* the reaction CH2C(O)CHC(CH2)O* → CH2CCHC(CH2)O* + O* on Mo(111): harmonic transition-state theory on RPBE//rev-vdW-DF2 200 °C forward rate constant, log10(k/s⁻¹) 6.0, 300 °C forward rate constant, log10(k/s⁻¹) 7.3, 400 °C forward rate constant, log10(k/s⁻¹) 8.2, log₁₀(k_−1/s⁻¹), reverse step, per site with θ = 1 for each reacting adsorbate, T = 300 °C 1.4
* ZnCl* + H* → Zn* + HCl* on the Ru(0001) surface: harmonic transition-state theory on rev-vdW-DF2 (remark: this method missed its lab check on barriers) log10 of the forward rate constant in site⁻¹ s⁻¹ at 200 °C and unit coverages -2.4, log10 of the forward rate constant in site⁻¹ s⁻¹ at 300 °C and unit coverages 0.4, log10 of the forward rate constant in site⁻¹ s⁻¹ at 400 °C and unit coverages 2.4, log₁₀(k_−1/s⁻¹), reverse step, per site with θ = 1 for each reacting adsorbate, T = 300 °C 11.8